Task: estimate the PET-MAD-S 1.6 (machine-learned potential) result for KLi2F3 (I4/mmm).
Answer: E$_f$ -3.11 eV per atom

Task: estimate the r²SCAN result for RuNbP (F$\bar{4}$3m, cubic).
Answer: E$_f$ -0.69 eV per atom